Computed values

According to TASK, near-interfacial V_O defect containing 2 added H atoms, a-SiO2 on a-InGaZnO4 (1.6 angstroms inside the SiO2 (amorphous) from interface 1) (remark: one site in one model; one charge is only metastable; includes a wider rearrangement of the stack; its depth differs with its charge; the same calculation in HSE06 missed its lab check) has an ε(+2/+1) − E_VBM, a-InGaZnO4 of 5.62 eV and an ε(+2/0) − E_VBM, a-InGaZnO4 of 2.52 eV.